First-principles data

an O vacancy near the interface of amorphous Al2O3 on monolayer WSe2, 3.2 Å into the amorphous Al2O3 from interface 1, total charge +1, reaction: H in the O vacancy → the vacancy + H on a nearby anion by r2SCAN+rVV10 (remark: one path at one site in one model; an end point may not be fully relaxed; may include a change elsewhere in the stack; a higher saddle may be missing; only H's modes are counted; not checked against measurements) => zero-point correction to the forward barrier (with hydrogen) 0.060 eV, zero-point correction to the forward barrier (with deuterium) 0.042 eV, zero-point correction to the reverse barrier (with hydrogen) -0.053 eV, zero-point correction to the reverse barrier (with deuterium) -0.037 eV, zero-point correction to the reaction energy (with hydrogen) 0.112 eV, zero-point correction to the reaction energy (with deuterium) 0.079 eV
RuSi (ruthenium monosilicide) (Pm-3m), under (110)[1-11] shear, all other stress components relaxed by r2SCAN (remark: past the first instability in r2SCAN) => stiffness of the softest long-wavelength acoustic wave (at 14% shear strain) 45.9 GPa, stiffness of the softest long-wavelength acoustic wave (at 17.5% shear strain) 21.7 GPa
glassy GeSe, reaction Ge-Ge + H2S → Ge-SH + H-Ge of one molecule with one Ge-Ge bond, at one 2.6 Å bond selected for low transition-state energy, attacked Ge coordinated by 2 Se and 1 Ge, leaving Ge by 2 Se and 2 Ge, its other bonds at 103°, 110° and 127° to the breaking bond by r2SCAN+rVV10 (remark: barely checked against measurements; a learned potential made the glass; other bonds change too; probably about 0.2 eV too low, to judge by coupled cluster on molecules) => activation barrier (from the molecule's lowest state beside the bond) 0.51 eV
m-hafnium dioxide, tin replacing hafnium paired with zirconium replacing hafnium, charge -1, spin 1/2, about C1 symmetry, nucleus: O with 3 Hf at 2.12 to 2.19 Å and 1 Sn at 2.31 Å, 2.31 Å from the atom with the most spin by r2SCAN on HSE06 geometries (remark: this charge is never the stable one) => quadrupole coupling eQVzz/h of ¹⁷O -0.87 MHz, net spin on the atom (in its Voronoi cell) 0.091 electrons
reaction HI* → H* + I* on Ru(0001) precovered with 0.6 cymene per nm², 1.59 nm² cell, cymene: p-cymene by r2SCAN+rVV10//rev-vdW-DF2 (remark: the same calculation in rev-vdW-DF2 missed its lab check on clean surfaces' barriers; an adsorbed state may be short-lived; the path may rise further; only an estimate, as no saddle converged) => activation barrier from the adsorbed reactant 0.29 eV
oxygen interstitial defect in a-In-Zn-O, In/Zn = 5/1, charge -2, as an oxide ion, with O bonded to Zn at 2.04 Å, In at 2.12 Å, In at 2.15 Å, In at 2.18 Å by r2SCAN (remark: a learned potential made the glass) => highest harmonic wavenumber of the defect's atoms, with the host held 542 cm-1, Bader charge of that O -1.29 e
RuTi (Pm-3m), Sb impurity, rich limits from the elemental reference phases or the onset of spontaneous vacancy formation, neglecting secondary compound phases by r2SCAN (remark: this method missed its lab check; this route is in doubt) => equilibrium activation energy of diffusion by Ru vacancies, from its most stable site (Ru-rich) 9.84 eV, equilibrium activation energy of diffusion by Ru vacancies, from its most stable site (Ti-rich) 5.19 eV
amorphous Ga-Zn oxide (Ga:Zn = 5:1), Ga atom (bonded to 4 O; 2.92 Å from the defect) at interstitial H (charge -1; as H on metal; nearest metals Ga at 1.6 Å, Ga at 2.3 Å, Ga at 2.8 Å, Ga at 2.9 Å and Zn at 3.0 Å) by LAK on r2SCAN geometries (remark: such values missed their lab check; a learned potential made the glass; usually not the lowest form at this charge) => quadrupole coupling C_Q of ⁷¹Ga -11.6 MHz
amorphous In-Ga mixed oxide with a molar In-to-Ga ratio of 1:5, O atom (neighbours Ga at 1.84 Å (which has 4 O), In at 2.13 Å (5 O), In at 2.18 Å (6 O); 2.51 Å from the defect) at an O vacancy (charge 0; the missing O was bonded to 1 In and 2 Ga; nearest metals Ga at 1.5 Å, Ga at 1.7 Å, In at 2.2 Å, Ga at 3.5 Å and Ga at 3.6 Å) by HSE06 ΔSCF on r2SCAN geometries (remark: not checked against measurements; a learned potential made the glass) => core-level O 1s binding-energy shift (relative to its element's mean in the defect-free film) -0.02 eV
the aqueous cleavage of the Si-N bond of SiF3-N(SiH3)2 (a cluster model of silicon nitride) by F⁻, 6 further explicit waters, etchant at 1 mol/L, an alternative to the lowest path found, associative path by LC-ωPBE-D3(BJ)/SMD//B3LYP-D4 (remark: this method missed its lab check; rough, as a constrained structure stands in for a saddle; ωB97M-V's Si-N barriers are far below those from measured etch rates) => Gibbs energy barrier at 25 °C (largest rise from the reactants or any minimum reached first) 43.4 kJ/mol
aqueous oxidation of the Si(OH)2-Si back bond at an edge site of an H-capped Si10 cluster modelling silicon (100), by H2O2 with F⁻, extra explicit H2O: 3, etchant: 1 M and preassociated, oxidation: multistep by ωB97M-V/SMD//B3LYP-D4 (remark: this method missed its lab check; the change with temperature is unreliable) => Gibbs energy barrier at 80 °C (largest rise from the reactants or any minimum reached first) 69.1 kJ/mol, log10 of the Eyring rate per bond in s⁻¹ (80 °C, 1 mol/L of preassociated etchant) 2.6
Cl-substituted cubic ZnS (F-43m) ([Cl] = 8.0×10²⁰ cm⁻³, 3.12% of S sites), periodic neutral impurities, r2SCAN lattice of the undoped host, spin-orbit coupling neglected by r2SCAN (remark: the same calculation in HSE06 missed its lab check) => theoretical change in the band gap on doping (between the host-like band edges) -0.030 eV